Simulation summary

crystal, space group, theory, result
BaCaW2O8, I-4, GGA-PBEsol, "speed of sound (shear waves, polycrystal) 2.042 km/s; ΘD (elastic) 278.5 K"
PbTiTe3, R3m, rev-vdW-DF2, DOS near EF (about ±0.2 eV) 0.571 states/eV per atom